SiCl3N(CH3)2 adsorbed on Si-terminated HfSi(210) (axes b < c < a) / rev-vdW-DF2 / ΔZPVE on adsorption: 0.03 eV / q_Bader(ads): -0.14 e / ΔΦ (after minus before adsorption) at one adsorbate per 1.07 nm²: -0.57 eV / maximum harmonic vibrational wavenumber of the adsorbate: 3033 cm⁻¹
F-terminated amorphous HfO₂ (6.7 F nm⁻²), Cl atom (bonded to Ta, and to Hf of the surface; one of 2 alike) of intact adsorbed TaCl5, θ = 0.84 nm⁻² / r²SCAN ΔSCF on r²SCAN+rVV10 geometries (remark: its lab check passed, but had no case like this; one small patch, and a learned potential made the glass; the surface is metastable, as it has a lower form) / Cl 2p3/2 core ionization energy (relative to the vacuum level of the surface with no adsorbate, calibrated using one experimental peak): 205.33 eV